Computed values

* aqueous conversion of [Fe(C10H12N2O8)(H2O)]⁻ (pentagonal bipyramidal, sextet, ligand bound by 2 amine N and 4 carboxyl O) to [Fe(C10H12N2O8)]⁻ (octahedral, sextet, ligand bound by 2 amine N and 4 carboxyl O), balanced by liquid water; ligand, in any protonation state: ethylenediaminetetraacetate: PBE0-D3(BJ)/SMD//B3LYP-D4 with no outer waters (remark: not checked against measurements; a ligand is largely a radical, so the oxidation state is only formal) standard Gibbs free energy change at 25 °C -12.0 kJ/mol
* amorphous In-Ga-Zn-O (In:Ga:Zn = 1:1:4), O atom (bonded to 1 In and 3 Zn; 3.58 Å from the defect) at an O vacancy (charge +2; the missing O was bonded to 1 In and 3 Zn; nearest metals In at 1.6 Å, Zn at 2.5 Å, Zn at 2.5 Å, Zn at 2.7 Å and Ga at 3.0 Å): r²SCAN (remark: not checked against measurements; a learned potential made the glass; without the cell's charged background, about 0.2 eV higher per unit of positive charge; with the core hole its sign may differ) O 1s binding energy shift in the initial-state approximation, relative to the O mean in the pristine film 0.09 eV, change in the atom's initial-state O 1s binding energy on introducing the defect -0.07 eV
* Ru(PhEt)(chd) adsorbed on Ru(0001), PhEt: ethylbenzene, chd: 1,3-cyclohexadiene: r²SCAN+rVV10//rev-vdW-DF2 (remark: the same calculation in rev-vdW-DF2 missed its lab check) binding energy to the surface (negative if bound) -2.39 eV, energy of formation from Ru(s), CH$_{4}$(g) and H$_{2}$(g) 14.28 eV
* α-quartz SiO2(0001) with 9.7 geminal silanols per nm², ordered monolayer of the silanetriol C12H25F3O3Si (O-H* + R-Si(OH)3 → O-Si(OH)2R* + H2O, R = 12,12,12-trifluorododecyl), 3.25 molecules per nm², 2 per cell: r²SCAN+rVV10 on rev-vdW-DF2 geometries (remark: not checked against measurements; the silanes aren't cross-linked) average reaction energy per adsorbate (uncoated surface and gas as reference, negative = favourable) -1.49 eV
* TaC (space group Fm-3m), randomly placed Ta vacancies, 5.8 per 100 lattice sites, or 12% of the Ta sites: r²SCAN on PBEsol geometries (remark: some light atoms bonded to each other) density of states at the Fermi level 0.25 states/(eV atom)
* cubic molybdenum (space group Im-3m), uniaxial strain ε$_{zz}$, z ⊥ (100), ε$_{xx}$ = ε$_{yy}$ = ε$_{xy}$ = 0: r²SCAN (remark: past the first instability in r2SCAN) ρv² of the slowest elastic wave at 12% elongation 38.8 GPa, ρv² of the slowest elastic wave at 21% elongation -31.6 GPa
* rutile GeO2 (space group P42/mnm), vacancy of O, charge +1, spin 1/2, about C2v symmetry: DD-PBE0 on HSE06 geometries (remark: this charge is never the stable one) total spin population on the Ge atoms 0.55 electrons, total spin population on the O atoms 0.45 electrons
* aqueous half-reaction [Au(H2O)4]³⁺ + 2 e⁻ ⇌ [Au(H2O)2]⁺ + 2 H2O: DLPNO-CCSD(T)/CBS//B3LYP-D4 plus ωB97M-V/SMD solvation with no outer waters and a literature proton hydration energy (remark: the same calculation in ωB97M-V/SMD missed its lab check; the method's mean absolute error on like measurements is 0.29 V) standard electrode potential relative to the standard hydrogen electrode (SHE) 2.38 V
* antipolar orthorhombic Pbca Hf$_{0.5}$Zr$_{0.5}$O$_{2}$ with a magnesium cation fraction of 3.12% and a compensating oxygen-vacancy concentration of 1.56% of O sites, in-plane lattice fixed to the polar phase's (001) plane at +2% biaxial strain, most stable orientation of this phase, one Zr$_{16}$Hf$_{15}$MgO$_{63}$ special quasirandom structure: LDA (remark: not checked against measurements) shortest cell edge in the pseudocubic setting 4.892 Å, middle pseudocubic lattice parameter 5.096 Å, maximum pseudocubic lattice parameter 5.292 Å
* Dy-doped polar orthorhombic ZrO$_{2}$ (Pca2₁) with Dy on 6.25% of cation sites and charge-compensating vacancies on 1.56% of O sites, stress-free, Zr$_{30}$Dy$_{2}$O$_{63}$ SQS supercell, one configuration: HSE06 on r²SCAN+rVV10 geometries (remark: not checked against measurements; 4f levels left out) calculated VBM–CBM gap (counting any defect levels) 4.82 eV
* wurtzite ZnO co-doped with Na (8.33% of cation sites) and Y (8.33% of cation sites), zero pressure, one Zn$_{40}$Na$_{4}$Y$_{4}$O$_{48}$ SQS, single-domain state: r²SCAN+rVV10 clamped-ion piezoelectric constant e33 -0.57 C m⁻², internal-strain part of the piezoelectric stress constant e33 2.17 C m⁻², unrelaxed-ion elastic constant C33 273 GPa
* third intermediate in the aqueous cleavage of the Si-O bond of SiF3-OB(OH)3⁻ (a cluster model of borosilicate glass) by HF with H3O⁺, 3 further explicit waters, etchant at 1 mol/L, its parts already together, associative path; at this point: adduct: ωB97M-V/SMD//B3LYP-D4 Si(central)–O(leaving) Wiberg index 0.41, IAO charge on the central Si atom 2.00 e, IAO charge q(O) of the leaving atom -0.71 e
* two-atom system of uncharged O and Ti in free space, zero of energy at infinitely separated atoms, lowest electronic state obtained: scalar-relativistic MP2 (remark: not checked against measurements) interatomic potential at 0.125 Å 8872.6 eV, interatomic potential at 0.15 Å 6500.1 eV, interatomic potential at 0.2 Å 3766.7 eV, interatomic potential at 0.25 Å 2342.8 eV, interatomic potential at 0.3 Å 1549.6 eV, interatomic potential at 0.35 Å 1081.7 eV
* GaN(10-10), with one NH2 on each top Ga and one H on each top N, etch step *NH + HCl(g) → Cl (on 1 Ga) + *NH-H (HCl splitting its H-Cl bond), 0.99 nm² cell: rev-vdW-DF2//r²SCAN+rVV10 (remark: not checked against measurements; a barrierless path may exist; a higher saddle may lie on the way; the saddle covers only a later part of the step; the saddle covers only part of the step) activation energy of the reverse reaction 0.20 eV
* low-density a-InGaZnO$_{4}$ (ρ = 5.53 g/cm³), O atom (neighbours Zn at 1.91 Å (which has 4 O), Zn at 2.04 Å (5 O), Zn at 2.06 Å (4 O), In at 2.14 Å (6 O)), quenched, defect-free, sample ID 1: LAK ΔSCF on r²SCAN geometries (remark: not checked against measurements; a learned potential made the glass) core-electron binding energy shift ΔCEBE of O 1s from the O mean in the defect-free film 0.17 eV
* gaseous AuCl(PH3)⁺, doublet, cation of: chloro(phosphine)gold: ωB97X-D3(BJ) q$_{Hirshfeld}$(Au) 0.33 e, q$_{Hirshfeld}$(Cl) 0.21 e, q$_{Hirshfeld}$(PH3) 0.46 e, Hirshfeld spin population on the Au atom 0.17, Hirshfeld spin population on the Cl atom 0.81, Hirshfeld spin population (N$_{α}$ − N$_{β}$) of the phosphine moiety 0.01
* cubic Mo$_{3}$Al (space group Pm-3n): PBEsol + non-self-consistent spin-orbit coupling on rescaled r²SCAN geometries (remark: not checked against measurements) area-normalized bulk ballistic conductance G$_{bal}$/A along [111] at room temperature 0.494 ×10¹⁵ S/m²
* Cu$_{2}$O(100) surface bearing 5.6 bridging OH groups per nm², representing the native oxide of copper, MoCl5 adsorbed on a full inhibitor layer of butanethiol (bound by BuSH + OH* → C4H9S* + H2O; 5.6 per nm²), 1.43 nm² supercell: optB88-vdW//r²SCAN+rVV10 (remark: not checked against measurements; the adsorbed precursor is ionized, so this holds only at about one per cell) molecular adsorption energy (negative if bound) -0.99 eV
* amorphous MoO$_{3}$ with 4.1 OH/nm² (model of the native oxide on Mo), trichloro(cyclopentadienyl)hafnium adsorbed, 1.46 nm² supercell: transition-state theory on r²SCAN+rVV10 (remark: not checked against measurements; one patch of a glass that a learned potential made) Arrhenius parameter E$_{a}$ of molecular desorption at 250 °C 1.02 eV, log10 of the desorption prefactor of the molecularly adsorbed species in s⁻¹ at 250 °C 18.2, lg(k$_{des}$/s⁻¹), molecular desorption, T = 150 °C 6.0, lg(k$_{des}$/s⁻¹), molecular desorption, T = 250 °C 8.4, lg(k$_{des}$/s⁻¹), molecular desorption, T = 350 °C 9.9, lg(k$_{des}$/s⁻¹), molecular desorption, T = 450 °C 11.0
* bare NiSi(010), in the setting Pnma, whose b is the shortest axis, Cl atom (bonded to Mo) of intact adsorbed MoCl5, coverage 0.89 per nm²: r²SCAN+rVV10 (remark: the thin slab distorts; the surface is metastable, as it has a lower form; partly dissociated, with a bond stretched by over 18%; at best metastable, as a reacted form is lower) Cl-Mo bond distance 2.30 Å, height relative to the topmost heavy atom of the surface before adsorption 4.2 Å
* 2×1-reconstructed Si(100) with each dimer atom terminated by one H, reaction Si-H* + SiH2(NEt2)2 → Si-SiH2(NEt2)* + HNEt2 (ligand exchange on a hydrogen-ended surface), 1.18 nm² surface cell: RPBE//r²SCAN+rVV10 (remark: not checked against measurements; the by-product is still bonded) reaction energy from separated reactants to adsorbed products, before desorption 1.33 eV, ΔE$_{des}$ of the gaseous product -1.02 eV
* gaseous triplet Pt(CH3)F5: ωB97X-D3(BJ) (remark: a species has a lower, rearranged form; a species is a high-lying triplet, not what would really form) μ 4.51 D
* non-crystalline In-Ga oxide of metal composition In:Ga = 3:1, In atom (bonded to 6 O at 2.12 to 2.30 Å), quenched, defect-free, sample ID 1: LAK on r²SCAN geometries (remark: such values missed their lab check, which had only other elements; a learned potential made the glass) nuclear quadrupole interaction constant C_Q(¹¹⁵In) -119 MHz
* splitting of surface-bound Co(CH$_{2}$CHCH$_{2}$)(CO)$_{3}$ into surface-bound Co(CH$_{2}$CHCH)(CO)$_{3}$ and H on the Co/Si-terminated (100) face of CoSi already carrying 14.1 adsorbed silicon atoms per square nanometer, surface cell area 1.56 nm²: harmonic transition-state theory on rev-vdW-DF2 (remark: this method missed its lab check on clean surfaces' barriers; the surface itself rearranges; an adsorbed state may be short-lived; may be too fast, as any rise to the separated fragments isn't counted) common logarithm of the rate constant of the back reaction in s⁻¹ per site, at 300 °C and unit coverages 0.4
* V_N near the SiO$_{2}$/GaN(1-100) interface, 1.8 Å from the interface 2 plane, in GaN, coordinated to 4 Ga: TASK (remark: one site in one model; one charge is only metastable; not converged with the cell's size; the same calculation in HSE06 missed its lab check) thermodynamic charge-state transition energy (-1/-2) from the valence band top of GaN 4.52 eV, thermodynamic charge-state transition energy (-2/-3) from the valence band top of GaN 4.13 eV
* bare (100) face of TiN, Al atom (bonded to O and 2 C, and to N of the surface) of intact adsorbed AlMe2(OiPr), adsorbed at an areal density of 0.86/nm²: r²SCAN on r²SCAN+rVV10 geometries (remark: the hole is probably overscreened in this small cell) final-state Bader charge of Al, including the core-hole charge 2.51 e, adsorbate Bader electron gain in the core-hole state (overstates charge transfer) 0.48
* hexagonal Ta$_{3}$AlC$_{2}$ (space group P6$_{3}$/mmc), no grain boundaries, completely diffuse surface scattering, orientation average: PBEsol + a Boltzmann size-effect model (remark: not checked against measurements; its bulk resistivity comes from a calculation that missed its lab check) film resistivity ρ at t = 5 nm, T = 295 K 84.9 uOhm cm, film resistivity ρ at t = 10 nm, T = 295 K 57.6 uOhm cm, film resistivity ρ at t = 20 nm, T = 295 K 42.1 uOhm cm, film resistivity ρ at t = 50 nm, T = 295 K 31.7 uOhm cm
* wurtzite GaN co-doped with Ca (12.5% of cation sites) and Ti (12.5% of cation sites), stress-free, Ga$_{36}$Ca$_{6}$Ti$_{6}$N$_{48}$ SQS supercell, one configuration: r²SCAN+rVV10 mass density ρ 5.301 g/cm³, effective polar optical phonon frequency in the plane normal to c 513 1/cm, ω$_{eff}$,∥ of the polar phonons (∥ c) 477 1/cm
* unsupported 5-cation-layer HfO$_{2}$ (101) slab cleaved from the tetragonal P42/nmc phase, orientation given for a 3.6 × 3.6 × 5.2 Å bulk cell, top and bottom each with 1 × (O exchanged for 2 F) per 45 Å²: r²SCAN+rVV10 (remark: not checked against measurements; it may have no barrier to the lower form; only metastable) mean d(cation–F) for 1-coordinate F at the surface 1.90 Å, mean QTAIM charge of surface fluorine bonded to 1 cation -0.68 e, ⟨d$_{M}$–F⟩ for surface μ_2-F 2.22 Å, mean Bader charge q$_{B}$ of μ_2-F at the surface -0.78 e, ⟨d$_{M}$–O⟩ for surface μ_3-O 2.15 Å, mean Bader charge q$_{B}$ of μ_3-O at the surface -1.32 e
* amorphous In-Ga-Zn oxide (In:Ga:Zn = 1:2:1), O atom (bonded to 1 Ga and 2 Zn; 3.36 Å from the defect) at an O vacancy holding one H (charge +1; as H on metal; the missing O was bonded to 1 Ga and 3 Zn; nearest metals Zn at 1.7 Å, Zn at 1.9 Å, Zn at 2.1 Å, Ga at 2.7 Å and In at 3.5 Å): r²SCAN (remark: such values missed their lab check; a learned potential made the glass) NQCC C_Q for ¹⁷O 3.35 MHz, electric field gradient asymmetry parameter 0.67
* TiN(001)/m-HfO$_{2}$(010)/TiN(001) stack with 3.7 extra O atoms per nm², interstitial H (2.7 Å into the electrode from the electrode's outer plane; nearest its centre are H at 0.0 Å, N at 1.0 Å and Ti at 1.9 Å) in a stack: PBEsol on r²SCAN geometries (remark: atoms' shifts narrowly missed their lab check; one small model of the interface) initial-state shift in the 1s binding energy of one nitrogen atom caused by the defect centered 1.0 Å away 0.26 eV, defect-induced Ti 2p core-level binding energy shift (initial-state approximation, mean of 2 atoms at 1.9 Å from the defect centre) -0.18 eV, initial-state shift in the 2p binding energy of one titanium atom caused by the defect centered 2.0 Å away -0.20 eV, initial-state shift in the 1s binding energy of one nitrogen atom caused by the defect centered 2.2 Å away 0.00 eV, defect-induced N 1s core-level binding energy shift (initial-state approximation, mean of 2 atoms at 2.3 Å from the defect centre) 0.03 eV, initial-state shift in the 2p binding energy of one titanium atom caused by the defect centered 2.6 Å away 0.10 eV
* ionizing collision of an electron with a free FeOCl$_{2}$ molecule producing FeCl$_{2}$ + O⁺ + 2e: CCSD(T)//ωB97X-D3(BJ) (remark: not checked against measurements; a large triples correction) thermochemical onset at 0 K 15.92 eV